Q: What does HSE06 give for MnCu4S5 (I-4) (+1% equibiaxial strain in (001))?
A: The net magnetic moment μ is 0.10 μB per atom.